Computed values

Task: estimate the r²SCAN result for RaAl4 in I4/mmm.
Answer: magnetic moment 0.00 Bohr magnetons per atom